Computed values

formula	symmetry	system	functional	result
MnRhBi	F-43m	-	r²SCAN+rVV10	near-Fermi-level density of states (DOS, window half-width ≈ 0.4 eV) 0.630 states/eV per atom; spin polarisation in the vicinity of the Fermi level 0.49 %; largest on-site spin moment 4.130 μB
HfTi<sub>2</sub>Ir<sub>9</sub>	P-3m1	-	WC	near-Fermi-level density of states (DOS, window half-width ≈ 0.4 eV) 0.716 states/eV per atom
Ti<sub>4</sub>PtCu	Cmmm	-	BEEF-vdW	near-Fermi-level density of states (DOS, window half-width ≈ 0.4 eV) 0.882 states/eV per atom
PtSi2	Fm-3m	-	optB88-vdW	near-Fermi-level density of states (DOS, window half-width ≈ 0.4 eV) 0.310 states/eV per atom
LaLuCo<sub>2</sub>Si<sub>2</sub>	Imma	-	rVV10	near-Fermi-level density of states (DOS, window half-width ≈ 0.4 eV) 0.610 states/eV per atom
Sc<sub>6</sub>Pd<sub>4</sub>AlIn	I4/mmm	-	DFT-LDA	near-Fermi-level density of states (DOS, window half-width ≈ 0.4 eV) 0.745 states/eV per atom
MoWRh<sub>6</sub>	P-6m2	-	AM05+SOC	near-Fermi-level density of states (DOS, window half-width ≈ 0.4 eV) 0.767 states/eV per atom
GaAl7N4As4	R3m	on the lattice of GaAl7N4P4	r2SCAN meta-GGA	near-Fermi-level density of states (DOS, window half-width ≈ 0.4 eV) 0.090 states/eV per atom
Ta<sub>2</sub>V<sub>2</sub>AlSn	C2/m	-	DFT-LDA	near-Fermi-level density of states (DOS, window half-width ≈ 0.4 eV) 0.849 states/eV per atom
Ba<sub>2</sub>CaMgN<sub>8</sub>	C2	-	MS-PBEl	near-Fermi-level density of states (DOS, window half-width ≈ 0.4 eV) 0.515 states/eV per atom
MgCdPd3Si	R3m	-	optB88-vdW	near-Fermi-level density of states (DOS, window half-width ≈ 0.4 eV) 0.288 states/eV per atom
MnWV4	I-4m2	-	r2SCAN meta-GGA	near-Fermi-level density of states (DOS, window half-width ≈ 0.4 eV) 0.807 states/eV per atom; spin polarisation in the vicinity of the Fermi level 40.53 %; highest Gamma-point phonon wavenumber of the calculated cell 428.7 cm^-1; largest on-site spin moment 3.550 μB; alloy formation enthalpy from the Fd-3m parent compounds WV<sub>2</sub> and MnV<sub>2</sub> 40.29 meV atom⁻¹
PtGa	Pm-3m	-	rSCAN	near-Fermi-level density of states (DOS, window half-width ≈ 0.4 eV) 0.389 states/eV per atom
SbTe3Se2	Pm	-	DFT-LDA	near-Fermi-level density of states (DOS, window half-width ≈ 0.4 eV) 0.428 states/eV per atom; highest Gamma-point phonon wavenumber of the calculated cell 162.6 cm^-1
AgSeO4	P-1	on the lattice of AgSO4	r2SCAN meta-GGA	near-Fermi-level density of states (DOS, window half-width ≈ 0.4 eV) 0.347 states/eV per atom
Ti4Si3C	Pm-3m	-	r2SCAN meta-GGA	near-Fermi-level density of states (DOS, window half-width ≈ 0.4 eV) 0.267 states/eV per atom; highest Gamma-point phonon wavenumber of the calculated cell 463.2 cm^-1
NbV<sub>4</sub>Ge	Cmmm	-	BLYP	near-Fermi-level density of states (DOS, window half-width ≈ 0.4 eV) 1.028 states/eV per atom
FeMn<sub>3</sub>Al<sub>2</sub>	P4/mmm	-	MS-PBEl	near-Fermi-level density of states (DOS, window half-width ≈ 0.4 eV) 0.593 states/eV per atom; spin polarisation in the vicinity of the Fermi level 20.00 %; largest on-site spin moment 3.349 μB
HfSc5Ru4Ga2	I4/mmm	-	OFR2	near-Fermi-level density of states (DOS, window half-width ≈ 0.4 eV) 0.414 states/eV per atom; alloy formation enthalpy from the P4/mmm parent compounds Sc<sub>3</sub>Ru<sub>2</sub>Ga and Hf<sub>3</sub>Ru<sub>2</sub>Ga -49.29 meV atom⁻¹
TaVAl	Imma	-	DFT-LDA	near-Fermi-level density of states (DOS, window half-width ≈ 0.4 eV) 0.845 states/eV per atom
Y<sub>4</sub>Fe<sub>4</sub>BC<sub>3</sub>	I4mm	-	r2SCAN meta-GGA	near-Fermi-level density of states (DOS, window half-width ≈ 0.4 eV) 0.838 states/eV per atom; highest Gamma-point phonon wavenumber of the calculated cell 595.2 cm^-1; alloy formation enthalpy from the P4/nmm parent compounds YFeB and YFeC 15.23 meV atom⁻¹
Pt4Au	I4/m	-	SCAN	near-Fermi-level density of states (DOS, window half-width ≈ 0.4 eV) 1.139 states/eV per atom
BaMgAg	P4/nmm	-	rVV10	near-Fermi-level density of states (DOS, window half-width ≈ 0.4 eV) 0.767 states/eV per atom
TiV<sub>2</sub>Mn	Immm	-	HSEsol	near-Fermi-level density of states (DOS, window half-width ≈ 0.4 eV) 0.644 states/eV per atom